First-principles data

* isolated Ir adatom on Au(111) under 3% biaxial tensile strain: PBEsol (remark: the same calculation in r2SCAN+rVV10 missed its lab check on metal adatoms; the adatom is metastable, as it's lower once it enters or rearranges the surface; functionals disagree on its spin) E_ads (vs. isolated atom, negative = bound) -4.641 eV
* non-crystalline In–Ga–Zn oxide with [In]:[Ga]:[Zn] = 3:2:1, O atom (bonded to 2 In and 1 Ga; 3.09 Å from the defect) at an O vacancy holding one H (charge +1; as H on metal; the missing O was bonded to 2 In and 1 Ga; nearest metals In at 1.9 Å, In at 2.1 Å, Ga at 2.7 Å, Ga at 3.1 Å and Ga at 3.4 Å): r²SCAN (remark: not checked against measurements; a learned potential made the glass; without the cell's charged background, about 0.2 eV higher per unit of positive charge; with the core hole its sign may differ) O 1s binding energy shift in the initial-state approximation, relative to the O mean in the pristine film -0.10 eV, defect-induced initial-state shift in the O 1s binding energy of the same atom 0.05 eV
* RuCp2 adsorbed on bare Ni(111), coverage 1.20 per nm², reacted: split into RuC5H5 (on Ni) and C5H5 (on Ni), 5 Ru-C bonds opened: rev-vdW-DF2 (remark: the same calculation in r2SCAN+rVV10 missed its lab check; other products may be lower) energy of reactive adsorption from the gas phase, negative for exothermic adsorption -1.78 eV
* a-InGaZnO4 model prepared by cooling at 3 K/ps, O atom (neighbours Zn at 1.88 Å (which has 4 O), Zn at 1.93 Å (4 O), Zn at 2.11 Å (4 O), In at 2.13 Å (3 O); 2.5 Å from the defect) at an O vacancy (charge 0; the missing O was bonded to 2 In and 2 Zn; nearest metals In at 1.9 Å, In at 1.9 Å, Zn at 2.2 Å, Zn at 2.3 Å and Ga at 3.4 Å): r2SCAN ΔSCF (remark: not checked against measurements; a learned potential made the glass) core-electron binding energy shift ΔCEBE of O 1s from the O mean in the defect-free film 0.08 eV
* amorphous SiO2 with a surface OH density of 4.1 nm⁻², reaction O-H* + O-Ge(OH)3* → (O)2Ge(OH)2* + H2O (condensation; following O-H* + GeCl4 → O-GeCl3* + HCl and then O-GeCl3* + H2O → O-GeCl2(OH)* + HCl and then O-GeCl2(OH)* + H2O → O-GeCl(OH)2* + HCl and then O-GeCl(OH)2* + H2O → O-Ge(OH)3* + HCl; the grafted Ge is bonded to one O of the surface), lateral cell size 1.45 nm²: rev-vdW-DF2//r2SCAN+rVV10 (remark: not checked against measurements; one patch of a glass that a learned potential made) E(separated products) − E(initial state) 0.36 eV
* pristine W(110), Si atom (bonded to N and 3 C) of intact adsorbed SiMe3(NEt2), at a coverage of 0.88/nm²: r2SCAN+rVV10 Si–N bond length 1.83 angstrom, Si-C bond length (min) 1.86 angstrom, longest Si–C bond length 1.88 angstrom, height relative to the topmost heavy atom of the surface before adsorption 3.7 angstrom
* F/Si(100)-(2×1) (1 ML, one F per dimer atom), surface F atom (bonded to Hf of the adsorbate; 0.7 Å above the adsorbate-free surface's top heavy atom) beside reacted HfCp(NMe2)3 (split into C9H17FHfN2 (with F from the slab, with no bond to the surface) and C2H6N (on Si)), at a coverage of 0.85/nm²: r2SCAN+rVV10 (remark: other products may be lower) F–Hf bond length to the adsorbate 1.99 angstrom
* bromellite (BeO), migration of the In_{Be}–v_{Be} pair, path: the lowest for long-range travel within one plane, charge -1: PBEsol (remark: a rival form or path lies close; not checked against measurements) activation volume for migration (positive when the barrier increases with pressure) 2.7 Å³, biaxial strain sensitivity of the activation energy for migration, (001) plane, tension positive -92 meV/%, lowest (signed) strain coefficient of the migration energy among orientations, under uniaxial tension along [100] -77 meV/%, maximum strain derivative of the migration barrier over orientations, uniaxial stress along [100] (tensile strain positive) -3 meV/%